DFT results

amorphous Al2O3 with 7.2 OH/nm², Mo(CO)6 adsorbed on a full inhibitor layer of pivalic acid (bound by tBuCOOH + OH* → C5H9O2* + H2O; 3.6 per nm²), less one molecule per cell,, A = 1.11 nm², P = 10 Pa; transition-state theory on HSE06-D3(BJ)//r²SCAN+rVV10 (remark: not checked against measurements; one patch of a glass that a learned potential made; the slab has a lower form; with estimated vibrations); log10 of the fractional coverage of physisorbed or chemisorbed intact molecules in equilibrium with the gas at 250 °C, not counting reactions: -7.7
the Mo-terminated A15 Mo3Si(001) / 7 Cl atoms per nm² / Mo2Si-terminated A15 Mo3Si(001) junction, listed from the bottom up, close-packed rows parallel; RPBE (remark: the same calculation in r2SCAN missed its lab check; an idealized interface; a lower structure may exist); interface-stack work of separation, weakest plane: 0.93 J/m²
oxygen-vacancy–chlorine complex near the amorphous SiO2/amorphous InGaZnO4 interface (model no. 2), 1.7 Å into the a-SiO2 from interface 1; r²SCAN (remark: one site in one model; a nearby site is lower; a lower state of another sort isn't counted; not checked against measurements); Eb(Cl) at EF = EC of a-InGaZnO4 (vs. free Cl atom, Eb > 0 means bound): 4.34 eV
amorphous InGaZnO4, Ga atom (bonded to 5 O; 3.26 Å from the defect) at interstitial H (charge -1; as H on metal; nearest metals Ga at 1.6 Å, Zn at 2.0 Å, Ga at 2.8 Å, In at 3.0 Å and Ga at 3.3 Å); HSE06 on r²SCAN geometries (remark: such values missed their lab check; a learned potential made the glass; usually not the lowest form at this charge; includes a lasting rearrangement of the glass); ⁷¹Ga quadrupole coupling C_Q (eQV_zz/h): 25.4 MHz
gaseous (N,N'-diisopropylacetamidinato)copper dimer ([Cu(iPr-amd)]2), Cu atom (bonded to 2 N; one of 2 alike), free molecule; PBEsol ΔSCF on r²SCAN+rVV10 geometries (remark: its lab check passed, but lacked some of these elements; its calibration, in a metal, may not carry over; less sure for a transition metal in a compound); Cu 2p3/2 BE (vs. E_vac, one-point calibration to experiment): 937.57 eV
SrPtIn4 [Cmcm], r2SCAN structure, axes a < c < b; LAK + Boltzmann transport with a constant mean free path (remark: the same calculation in r2SCAN missed its lab check; a component's sign depends on the scattering that is assumed); ordinary RH (B ∥ a, B → 0, 295 K): 0.132 ×10⁻¹⁰ m³/C; ordinary Hall effect (OHE) coefficient in a weak b-axis magnetic field at 295 K (negative for electrons): 0.603 ×10⁻¹⁰ m³/C; 295 K low-field ordinary Hall coefficient (B along c, electrons negative, holes positive): 2.49 ×10⁻¹⁰ m³/C; orientationally averaged weak-field ordinary Hall coefficient at 295 K: 1.07 ×10⁻¹⁰ m³/C
•Si≡C3 defect near the SiO2/4H-SiC(1-100) interface, 0.3 Å into the 4H-SiC from interface 2, total charge 0, reaction: Si• + H2 → Si-H + H; r²SCAN (remark: one path at one site in one model; the end was held apart, and is no minimum; a doubtful saddle; no saddle lies above both ends; only H's modes are counted; the same calculation in HSE06 missed its lab check); vibrational zero-point term in the forward activation barrier for ¹H: -0.081 eV; zero-point energy contribution to the forward reaction barrier for deuterium: -0.058 eV; ZPVE correction to the reverse reaction barrier with H: 0.000 eV; zero-point shift of the backward barrier, ²H: 0.000 eV; change in reaction energy due to zero-point energy, for hydrogen: -0.081 eV; ΔE_ZPE (reaction, D): -0.058 eV
isolated system of one neutral tungsten atom and one neutral osmium atom, ΔE = E_pair − ΣE_atom, lowest electronic state identified; scalar-relativistic PBE0 (remark: not checked against measurements); interaction energy at a separation of 0.45 Å: 7413.2 eV; interaction energy at a separation of 0.5 Å: 5211.1 eV; interaction energy at a separation of 0.6 Å: 2626.7 eV; interaction energy at a separation of 0.7 Å: 1422.3 eV; interaction energy at a separation of 0.8 Å: 804.4 eV; interaction energy at a separation of 0.9 Å: 466.5 eV